First-principles data

Task: estimate the r2SCAN+rVV10 result for a Pt-for-Pd substitution (site 4 of 5) in TaFePd14 (No. 123) (1/28 substitution) (remark: doubtful: it includes the strain energy of another functional's geometry).
Answer: substitution energy -0.25 eV

Q: What does r2SCAN+SOC give for a neutral missing Y atom in Y2Pt3CuGe4 (No. 115) (supercell size: 30 atoms, reference: pure elements)?
A: The formation energy is 4.36 eV.